Simulation summary

We ran r2SCAN on Pb₂Hf₅ZrO₁₄ (space group Pm) and found that its average distance d_avg from Zr to the 6 nearest atoms is 2.125 Å and its average distance d_avg from Hf to the 6 nearest atoms is 2.088 Å.
When a (112̄0)-oriented CoCu₆Al surface (space group R3̄m) (6.0 Å film) is calculated with r2SCAN, the surface energy σ is 1.65 J/m^2.
We ran PET-OMat-S (machine-learned potential) on a (010)-oriented TiW₂NbO₈ surface (space group Cmm2) (6.9 Å film) and found that its surface energy σ is 0.65 J/m^2.
We ran PBEsol on a (11-20) film of TaTiSi2 (about 7 Å thick ({110} on the underlying cubic axes), with Al for the outermost Si) and found that its nearest-neighbor distance averaged over all atoms is 2.508 Å, its z_max − z_min of the atomic positions is 6.767 Å and its distance from a substituted site to the nearest host atom in the film is 2.606 Å.
When a (100) film of BaCoNiP2 (about 8 Å thick, with Ca for the outermost Ba) is calculated with PBEsol, the vacuum work function is 4.22 eV.
When a (110)-oriented TaNi₄Al₅ surface (space group P4/mmm) (6.0 Å film) is calculated with HSE06, the calculated band gap is 0.00 eV.
When a neutral W vacancy (next to 3 Ta and 5 W) in TaW4Mo (space group P-3m1) (36-atom cell, from the pure elements) is calculated with HSE06 (remark: doubtful: it includes the strain energy of another functional's geometry), the ΔEf is 4.14 eV.
We ran HSE06 on a (10-10) film of Sr2Pt3Zn6 (about 13 Å thick (on the ordered crystal's own axes)) and found that its calculated band gap is 0.00 eV.